With transition-state theory on rev-vdW-DF2//r²SCAN+rVV10, we obtain for the reaction O-H* + MoCl5 → O-MoCl4* + HCl on amorphous HfO<sub>2</sub> film surface with an areal OH density of 6.7/nm² (surface cell area 1.19 nm², p = 10 Pa) (remark: this method missed its lab check on sticking probabilities; one patch of a glass that a learned potential made; the saddle may be that of another motion; with estimated vibrations) a log10 of the reaction probability per surface collision at 250 °C of 0.0. With DFT-r2SCAN, we obtain for amorphous Ti60Ni40 (begun with parallel moments) (remark: a learned potential made the glass) a net magnetic moment of 0.04 μB/atom. With DFT-r2SCAN, we obtain for an N dangling bond with three Ga back bonds close to the interface of Al<sub>2</sub>SiO<sub>5</sub> on (0001) GaN (1.0 Å into the GaN from interface 2, the N face, (000-1), of GaN against Al2SiO5, total charge 0, reaction: N• + H2 → N-H + H) (remark: one path at one site in one model; not checked against measurements) an energy change from the isolated neutral dangling bond and gaseous H<sub>2</sub> to the initial state of 0.13 eV, a transition-state energy relative to the isolated neutral dangling bond and gas-phase H<sub>2</sub> of 0.35 eV, a relative energy of the final state (zero: separated neutral dangling bond and H<sub>2</sub> gas molecule) of -0.21 eV and a total-energy change from separated reactants to separated products of -0.14 eV. With rev-vdW-DF2, we obtain for the reaction Ni(iPr-dad)* → Ni(CH3CH(CH3)NCHCNCH(CH3)CH3)* + H* on Si-terminated NiSi2(111) (iPr-dad: 1,4-diisopropyl-1,4-diazabutadiene) a transition-state C–H bond length for the bond being broken of 1.55 Å, a magnitude of the TS imaginary frequency with the slab atoms held fixed of 933 cm-1, a net QTAIM charge on the adsorbate in the transition state of -1.47 e and a ΔZPE‡ (forward) of -0.18 eV. With r²SCAN on HSE06 geometries, we obtain for the C<sub>O</sub>–v<sub>O</sub> complex in monoclinic ordered Hf<sub>0.5</sub>Zr<sub>0.5</sub>O<sub>2</sub> [Pc] (polar orthorhombic phase, Hf and Zr in alternate (001) planes, charge -1, spin 1/2, on the O site with 1 Hf and 2 Zr at a mean 2.11 Å and the O site with 2 Hf and 2 Zr at a mean 2.19 Å, about C1 symmetry, nucleus: O with 2 Zr at 2.06 to 2.13 Å and 1 Hf at 2.14 Å, 2.13 Å from the atom with the most spin) (remark: this charge is never the stable one) a ¹⁷O nuclear quadrupole coupling e²Qq/h of 1.04 MHz and a Voronoi spin population of the atom of 0.042 electrons. With HSE06 (relaxed in HSE06), we obtain for chlorine interstitial defect in amorphous In-Ga-Zn oxide of metal composition In:Ga:Zn = 2:3:1 (site where it sits as a chloride ion in charge state -1, Cl bonded to two In atoms at 2.56 and 2.74 Å, E<sub>F</sub> at the CBM, relative to ½Cl<sub>2</sub>) (remark: a learned potential made the glass; not checked against measurements; one site in one model; includes a lasting rearrangement of the glass) a charged-state formation energy (q = -1) of -0.56 eV. Calculations on the reaction B-O + NH3 → B-NH2 + H-O of one molecule with one B-O bond in borosilicate glass with an atomic ratio B:Si = 4:15 (modeled as Si<sub>30</sub>B<sub>8</sub>O<sub>72</sub>) (at the saddle point for cleavage of one representative 1.36 Å bond between the attacked B, bound to 3 O, and the leaving O, bridging 1 B and 1 Si at 143°) with r²SCAN+rVV10 (remark: the glass is a bond-switching model) yield an imaginary frequency (rest of the glass fixed) of 971 cm-1, a B–O distance for the scissile bond (attacked to departing atom) of 1.85 Å, an interatomic distance from the attacked B center to the N of the reacting molecule of 1.52 Å, a separation of the migrating hydrogen from the molecule-derived nitrogen of 1.37 Å and an interatomic distance between the departing O and the migrating H of 1.15 Å. Calculations on O⁺ elimination from MoOFCl⁺ in vacuum to yield MoFCl with ωB97M-V//ωB97X-D3(BJ) (remark: not checked against measurements) yield an energy change on dissociation at 0 K of 10.90 eV. With DFT-PBEsol, we obtain for wurtzite ZnO with Al on 8.33% of the cation sites and compensating vacancies on 4.17% of the cation sites (stress-free, one quasi-random Zn42Al4O48 cell) (remark: the same calculation in r2SCAN+rVV10 missed its lab check) a high-frequency relative permittivity ε<sub>∞</sub> perpendicular to c of 4.68 and an out-of-plane optical dielectric constant (parallel to c) of 4.77. With PBEsol + a Boltzmann size-effect model, we obtain for cubic tantalum carbide (single-crystalline, specularity parameter p = 0, average over crystal orientations) (remark: not checked against measurements; its bulk resistivity comes from a calculation that missed its lab check; the phonons aren't converged) a thin-film resistivity at 295 K and 5 nm thickness of 22.3 uOhm cm, a thin-film resistivity at 295 K and 10 nm thickness of 18.6 uOhm cm, a thin-film resistivity at 295 K and 20 nm thickness of 16.8 uOhm cm and a thin-film resistivity at 295 K and 50 nm thickness of 15.9 uOhm cm. With HSE06 (relaxed in HSE06), we obtain for F_O in amorphous In-Ga-Zn-O (In:Ga:Zn = 4:2:3) (oxygen position formerly bound to one gallium (1.85 Å) and two indium atoms (2.09, 2.14 Å)) (remark: a learned potential made the glass; not checked against measurements; one site in one model) an energy of reaction of ½F<sub>2</sub> with the oxygen vacancy of charge 0 to give a filled site of charge +1 (Fermi level at the bottom of the conduction band, negative if energetically favourable) of -4.56 eV and an energy of reaction of ½F<sub>2</sub> with the oxygen vacancy of charge +2 to give a filled site of charge +1 (Fermi level at the bottom of the conduction band, negative if energetically favourable) of -4.51 eV. With DFT-r2SCAN, we obtain for the v<sub>Al</sub> defect in cubic scandium trialuminide (Al<sub>3</sub>Sc) [Pm-3m] (remark: this method missed its lab check on diffusion in compounds) an effective defect formation energy in the stoichiometric compound at 300 °C of 1.27 eV. With optB88-vdW//rev-vdW-DF2, we obtain for NH-covered N/Ti-terminated TiN(100) (1.07 nm² of surface per periodic cell) (remark: not checked against measurements; lies above a mixture of thinner and denser layers in rev-vdW-DF2) an average formation energy per adsorbate with respect to NH<sub>3</sub> and H<sub>2</sub> gases, 5.6 adsorbates/nm² of 0.68 eV. Calculations on the Cu(111) (A1)/ScAl(110) (CsCl prototype) heterojunction (lower crystal first, 20:7 ratio of surface cells, max. strain 0.9%, 6° between close-packed directions of adjacent crystals) with DFT-r2SCAN (remark: an idealized interface) yield an interlayer spacing between the lower Cu and the upper ScAl of 2.21 Å, a nearest-neighbour Cu–Al distance from the lower Cu to the upper ScAl of 2.38 Å and a nearest-neighbour Cu–Sc distance from the lower Cu to the upper ScAl of 2.53 Å. Calculations on a surface Al atom (bonded to 3 O, and to O of the adsorbate; 0.5 Å above the adsorbate-free surface's top heavy atom) beside reacted EtCOOH (split into C3H5O2 (on Al) and H (on O)) on Al<sub>2</sub>O<sub>3</sub>(0001) (α phase, clean surface) (0.73 nm⁻² coverage) with r²SCAN on r²SCAN+rVV10 geometries (remark: other products may be lower) yield a Bader effective charge of aluminum in the ground state of 2.49 e and a final-state Bader charge of Al, including the core-hole charge of 2.98 e. Calculations on the cleavage of the Ti–O bond by HF in water for the Ti(OH)<sub>3</sub>-OTi(OH)<sub>3</sub> cluster model of TiO<sub>2</sub> (3 additional explicit water molecules, 1 M etchant, pathway in which the metal first binds the incoming group) with LC-ωPBE-D3(BJ)/SMD//B3LYP-D4 (remark: this method missed its lab check; includes the metal's uptake of water; the metal may hold too few waters; forms with a further bridge, which can be much lower, were left out) yield a ΔG of the reactant complex vs. separated reactants (25 °C) of 20.6 kJ/mol, a free energy of intermediate 1 (bond not yet cleaved, new ligand other than water bound to the metal) at 25 °C with respect to the separated reactants of -22.8 kJ/mol, a Gibbs free energy of TS2 (3 H transfers) relative to the separated reactants at 25 °C of 14.5 kJ/mol, a second-intermediate free energy referenced to the free reactants (bond not yet broken, entering group other than water bonded to the metal, 25 °C) of -7.1 kJ/mol, a Gibbs free energy change from the isolated reactants to transition state 3 (titanium–oxygen bond scission) at 25 °C of 18.3 kJ/mol and a ΔG(separated reactants → product complex) at 25 °C of 6.9 kJ/mol.